Computed values

Cr3Si-type trimolybdenum silicide
functional: MACE-MPA-0 (machine-learned potential)
heat of formation: -0.3 eV/atom
measured: formation enthalpy = -116.5 kJ/mol (cubic)

Mn5CoZn4 (space group P4/mmm, No. 123)
functional: HSE06 hybrid DFT
heat of formation: -0.1 eV/atom

BeCu2PbTe4 (space group I-4)
functional: PET-MAD-S 1.6 (machine-learned potential)
heat of formation: -0.2 eV/atom

Hg2Cd3Se3Te2 (space group Cm)
functional: DFT-LDA
remark: doubtful: it includes the strain energy of another functional's geometry
heat of formation: -0.3 eV/atom

Ta4Fe2NiPtSn4 (space group I-4, No. 82)
functional: rSCAN
remark: doubtful: it includes the strain energy of another functional's geometry
heat of formation: -0.2 eV/atom

KInCl3 (space group R-3)
functional: N12
heat of formation: -1.4 eV/atom

Heusler NbRu2Al
functional: HSE06 hybrid DFT
remark: doubtful: it includes the strain energy of another functional's geometry
heat of formation: -0.9 eV/atom

ZnPbHg4S2Se4 (space group Cm, No. 8)
functional: DFT (PBEsol)
heat of formation: -0.3 eV/atom

Ni6Ag2SnPb11 (space group Pm)
functional: MACE-MPA-0 (machine-learned potential)
heat of formation: 0.1 eV/atom

AlGaS3 (space group Pmm2, No. 25)
functional: r2SCAN meta-GGA
heat of formation: -1.0 eV/atom

TiPt9Cu2 (space group I4/mmm), I4/mmm order with 67% unlike pairs
functional: BEEF-vdW
remark: doubtful: it includes the strain energy of another functional's geometry
heat of formation: -0.3 eV/atom

Rh2Al3 (space group Fddd, No. 70)
functional: AM05
remark: doubtful: it includes the strain energy of another functional's geometry
heat of formation: -0.8 eV/atom